Calculations on the first intermediate in the aqueous cleavage of the Si-N bond of SiH2(NH2)-NHSiH3 (a cluster model of hydrogen-rich nitride or polysilazane) by HF2⁻ (3 further explicit waters, etchant at 1 mol/L, associative path; at this point: adduct) with B3LYP-D4/C-PCM yield a r(Si–N_leaving) of 1.745 Å, a d(Si–F) of the new bond of 1.738 Å and a new bond–leaving group bond angle of 92 °.

With B3LYP-D4/C-PCM, we obtain for the first intermediate in the aqueous cleavage of the Si-N bond of Si(NH2)2F-NHSiH3 (a cluster model of silicon nitride) by acid hydrolysis with H3O⁺ (3 further explicit waters, etchant at 1 mol/L, associative path; at this point: adduct) a r(Si–N_leaving) of 1.712 Å, a d(Si–O) of the new bond of 1.870 Å and a new bond–leaving group bond angle of 90 °.

Calculations on the first transition state in the aqueous cleavage of the Si-N bond of Si(NH2)3-NH2 (a cluster model of silicon nitride) by water (helped by H2PO4⁻) (3 further explicit waters, etchant at 1 mol/L, associative path; at this point: Si-O forms) with B3LYP-D4/C-PCM yield a r(Si–N_leaving) of 1.866 Å, a magnitude of the imaginary wavenumber of 115 cm⁻¹, a Si-O distance (forming bond) of 2.285 Å and a bond angle between the attacking and departing groups of 81 °.

With B3LYP-D4/C-PCM, we obtain for the second transition state in the aqueous cleavage of the Si-N bond of SiF3-N(SiH3)2 (a cluster model of silicon nitride) by HF with HCl (3 further explicit waters, etchant at 1 mol/L, its parts already together, associative path; at this point: H transfer) a r(Si–N_leaving) of 1.800 Å and a magnitude of the imaginary wavenumber of 1037 cm⁻¹.

With B3LYP-D4/C-PCM, we obtain for the second reaction intermediate for cleavage of the Si–N bond in Si(NH2)3-N(SiH3)2 (silicon nitride cluster model) by H2PO4⁻ in aqueous solution (3 further explicit waters, etchant at 1 mol/L, associative path; at this point: adduct) a r(Si–N_leaving) of 2.070 Å, a d(Si–O) of the new bond of 1.670 Å and a new bond–leaving group bond angle of 89 °.

Calculations on Si(NH2)(OH)2-NH2 dissolved in water (before any attack on the bond shown by the dash) with B3LYP-D4/C-PCM yield a r(Si–N_leaving) of 1.702 Å.

Calculations on the intermediate in the aqueous cleavage of the Si-N bond of Si(NHSiH3)2F-NHSiH3 (a cluster model of silicon nitride) by H2SO4 (3 further explicit waters, etchant at 1 mol/L, its parts already together, associative path; at this point: adduct) with B3LYP-D4/C-PCM yield a r(Si–N_leaving) of 1.872 Å, a d(Si–O) of the new bond of 1.856 Å and a new bond–leaving group bond angle of 88 °.

Calculations on the second intermediate in the aqueous cleavage of the Si-N bond of Si(NH2)2-NH in the ring Si(NH2)2NH(SiH2NH) (a cluster model of silicon nitride) by HF with H3O⁺ (3 further explicit waters, etchant at 1 mol/L, its parts already together, associative path; at this point: adduct) with B3LYP-D4/C-PCM yield a r(Si–N_leaving) of 2.099 Å, a d(Si–F) of the new bond of 1.675 Å and a new bond–leaving group bond angle of 174 °.

With B3LYP-D4/C-PCM, we obtain for the fourth transition state in the aqueous cleavage of the Si-N bond of SiF3-N(SiH3)2 (a cluster model of silicon nitride) by water (helped by NH3) (3 further explicit waters, etchant at 1 mol/L, associative path; at this point: Si-N breaks and H transfer) a r(Si–N_leaving) of 2.049 Å and a magnitude of the imaginary wavenumber of 759 cm⁻¹.

Calculations on the fourth intermediate in the aqueous cleavage of the Si-N bond of Si(NH2)F2-NH2 (a cluster model of silicon nitride) by F⁻ (3 further explicit waters, etchant at 1 mol/L, associative path; at this point: adduct) with B3LYP-D4/C-PCM yield a r(Si–N_leaving) of 2.001 Å, a d(Si–O) of the new bond of 1.760 Å and a new bond–leaving group bond angle of 90 °.

With B3LYP-D4/C-PCM, we obtain for the second intermediate in the aqueous cleavage of the Si-N bond of Si(OSiH3)3-NHSiH3 (a cluster model of silicon oxynitride) by water (helped by H3PO4) (3 further explicit waters, etchant at 1 mol/L, associative path; at this point: adduct) a r(Si–N_leaving) of 2.040 Å.

Calculations on the third transition state in the aqueous cleavage of the Si-N bond of Si(NH2)3-NHSi(OH)3 (a cluster model of silicon nitride) by water (3 further explicit waters, in pure water, associative path; at this point: H transfer) with B3LYP-D4/C-PCM yield a r(Si–N_leaving) of 1.990 Å and a magnitude of the imaginary wavenumber of 1002 cm⁻¹.

With B3LYP-D4/C-PCM, we obtain for the first transition state in the aqueous cleavage of the Si-N bond of SiF2-NH in the ring SiF2NH(SiH2NH)2 (a cluster model of silicon nitride) by F⁻ (3 further explicit waters, etchant at 1 mol/L, associative path; at this point: Si-O forms and H transfer) a r(Si–N_leaving) of 1.715 Å, a magnitude of the imaginary wavenumber of 134 cm⁻¹, a Si-O distance (forming bond) of 2.423 Å and a bond angle between the attacking and departing groups of 80 °.

Calculations on the second intermediate in the aqueous cleavage of the Si-N bond of Si(NH2)2F-NHSiH3 (a cluster model of silicon nitride) by F⁻ (2 further explicit waters, etchant at 1 mol/L, associative path; at this point: adduct) with B3LYP-D4/C-PCM yield a r(Si–N_leaving) of 1.740 Å, a d(Si–O) of the new bond of 1.669 Å and a new bond–leaving group bond angle of 119 °.

Calculations on the fifth transition state in the aqueous cleavage of the Si-N bond of Si(NH2)2F-NH2 (a cluster model of silicon nitride) by H3PO4 (3 further explicit waters, etchant at 1 mol/L, associative path; at this point: 3 H transfers) with B3LYP-D4/C-PCM yield a r(Si–N_leaving) of 1.939 Å and a magnitude of the imaginary wavenumber of 425 cm⁻¹.

Calculations on the fourth intermediate in the aqueous cleavage of the Si-N bond of Si(NH2)2F-NHSiH3 (a cluster model of silicon nitride) by NH2OH (by its O) (3 further explicit waters, etchant at 1 mol/L, associative path; at this point: adduct) with B3LYP-D4/C-PCM yield a r(Si–N_leaving) of 1.723 Å, a d(Si–O) of the new bond of 1.635 Å and a new bond–leaving group bond angle of 125 °.